formula, symmetry, system, functional, remark, result
Sc2Y2Se3S, "Pm, #6", -, mBEEF, -, N(E) within ~0.2 eV of EF 0.220 states/eV per atom
ScTi2InC, P4/mmm, -, HISS+SOC, -, N(E) within ~0.2 eV of EF 0.455 states/eV per atom
Ga2ZnLa3, "P4/mmm, #123", -, PBEsol, without LO-TO splitting, maximum zone-center phonon frequency (no LO-TO splitting) 126 cm⁻¹
Ti2V4CN5, P3m1, -, HSE06, -, mean atomic volume 9 Å3/atom
ZnPt2Sc, "I4/mmm, #139", uniaxial [100] strain of -1.5%, r²SCAN, -, lowest q = 0 optical phonon frequency ν_opt (minus sign if imaginary) 100.9 cm⁻¹
CsRb3K2As2, P3m1, at 1 GPa, r²SCAN, -, relative volume change -6.406 %
PbTl2HgCl4, "C2/m, #12", ε_biax = -3% in the (100) plane, r²SCAN, -, a-axis length 14.18 Å; unit-cell parameter b 4.240 Å; c-axis length 8.734 Å; crystallographic density Dx 6.471 g/cm3; nearest-neighbor distance averaged over all atoms 3.008 Å; minimum distance from Cl to its nearest neighbors 2.872 Å
NaCs3Te, "Pm-3m, #221", -, mBJ, doubtful, hole effective mass (harmonic mean over directions) 1.630 m0
rock-salt barium telluride, -, -, PBEsol, -, Voigt–Reuss–Hill shear modulus 17.88 GPa; Hill-averaged Young's modulus 45.27 GPa; second-order elastic constant C11 78.77 GPa; second-order elastic constant C12 8.98 GPa; second-order elastic constant C44 11.03 GPa; Poisson's ratio (Voigt–Reuss–Hill average) 0.266
SnPb3S4, "P4/mmm, #123", -, HSE06, -, calculated energy band gap 0.3 eV
TaSn2Se4Te2, "P3m1, #156", -, rVV10, -, mean atomic volume 28 Å3/atom
NiRuMoW, "Pmmm, #47", -, optPBE-vdW, -, mean atomic volume 14 Å3/atom
ordered InSe0.75S0.25, "Cm, #8", -, r²SCAN+D4, -, hole effective mass (harmonic mean over directions) 0.274 m0
NiCuGe4, "R-3m, #166", -, r²SCAN, -, N(E) within ~0.2 eV of EF 0.325 states/eV per atom
lithium metathiogermanate (Li2GeS3), "Imm2, #44", -, PET-OMAD-S (machine-learned potential), -, K0 37 GPa
Cs2SCl6, "Fm-3m, #225", -, r²SCAN, -, electron effective mass m* 0.69 m0
Mg5SrN2Sb2, "I4/mmm, #139", -, LDA, -, E_form -0.8 eV atom⁻¹
B2NP, P-4m2, at 4 GPa, r²SCAN, -, calculated Eg (direct) 0.666 eV
InAg7, "Fm-3m, #225", -, HSE06, -, calculated energy band gap 0.0 eV
Sn2Mg2Se3Te, "Cm, #8", -, PET-OMAD-S (machine-learned potential), -, E_form -0.7 eV atom⁻¹
Cu2Ga2Se3S, C2, at 2 GPa, HSE06, -, first-shell S bond distance (max.) 2.300 Å; relative volume change -2.702 %
YLaCa2, "P4mm, #99", -, PET-OMat-S (machine-learned potential), -, lowest q = 0 optical phonon frequency ν_opt (minus sign if imaginary) 73.99 cm⁻¹
LiCaN, P42/mmc, -, LDA, -, electron effective mass m* 0.30 m0
CrHf2N, "P6_3/mmc, #194", -, MACE-MPA-0 (machine-learned potential), not the ground state, K0 128 GPa